| compound | symmetry | case | observed | method | remark | result |
|---|---|---|---|---|---|---|
| monoclinic ReMoSe4 | P2_1/m, no. 11 | - | - | PBE | - | density of states within about 0.4 eV of the Fermi energy 0.328 states/eV per atom |
| trigonal Zr2Pt2SSe7 | P3m1, no. 156 | - | - | LDA | - | density of states within about 0.4 eV of the Fermi energy 0.183 states/eV per atom |
| NbW | I41/amd | - | - | PBE | - | density of states within about 0.4 eV of the Fermi energy 0.697 states/eV per atom; total energy with respect to the Cmmm-ordered phase 0.487 meV per atom |
| Co3TlN | Pm-3m | spins ferromagnetic | - | PBEsol | - | density of states within about 0.4 eV of the Fermi energy 0.863 states/eV per atom; spin polarization ratio near the Fermi energy -40.95 %; maximum site-projected spin moment 0.871 Bohr magnetons |
| orthorhombic RuNi5Cu2Al8 | Cmmm, no. 65 | - | - | PBEsol | - | density of states within about 0.4 eV of the Fermi energy 0.376 states/eV per atom |
| tetragonal Nb4Pd3P8 | P-4m2, no. 115 | - | - | PBE | - | density of states within about 0.4 eV of the Fermi energy 0.417 states/eV per atom |
| orthorhombic W3MoSi8 | Cmmm, no. 65 | +0.5% biaxial strain in the (100) plane | - | PBE | doubtful: the average over energy may be far from the value at the Fermi level itself, and can even change the other way | density of states within about 0.4 eV of the Fermi energy 0.136 states/eV per atom |
| TaNbC2 | P4/mmm | - | - | PBE | - | density of states within about 0.4 eV of the Fermi energy 0.343 states/eV per atom; total energy with respect to the R-3m-ordered phase 1.407 meV per atom |
| cubic Cu6FeGeS8 | F-43m, no. 216 | -2.4% biaxial strain in the (001) plane | - | PBE | - | density of states within about 0.4 eV of the Fermi energy 0.507 states/eV per atom; spin polarization ratio near the Fermi energy 7.87 %; maximum site-projected spin moment 2.539 Bohr magnetons |
| rock-salt VO | Fm-3m | - | - | AM05 | - | density of states within about 0.4 eV of the Fermi energy 0.743 states/eV per atom; maximum site-projected spin moment 1.646 Bohr magnetons |
| CoGa3 | P42/mnm | -1% uniaxial strain along [001] | - | LDA | doubtful: the average over energy may be far from the value at the Fermi level itself, and can even change the other way | density of states within about 0.4 eV of the Fermi energy 0.334 states/eV per atom |
| Zr3Al3C5 | P63/mmc | - | - | LAK | - | density of states within about 0.4 eV of the Fermi energy 0.083 states/eV per atom |
| orthorhombic ScB7N8 | Imm2, no. 44 | - | - | rev-vdW-DF2 | - | density of states within about 0.4 eV of the Fermi energy 0.110 states/eV per atom |
| hexagonal Pd2Ni2GeSi | P-6, no. 174 | - | - | PBE | - | density of states within about 0.4 eV of the Fermi energy 0.287 states/eV per atom |
| Mn5CdS | P4/mmm | - | - | LDA | - | density of states within about 0.4 eV of the Fermi energy 0.802 states/eV per atom; maximum site-projected spin moment 3.529 Bohr magnetons |
| Heusler VMn2Al | Fm-3m, no. 225 | - | ordered moment = 1.5 μB (L21, for Mn, 298 K, neutron powder diffraction) | PBE | doubtful | density of states within about 0.4 eV of the Fermi energy 0.677 states/eV per atom; maximum site-projected spin moment 1.424 Bohr magnetons |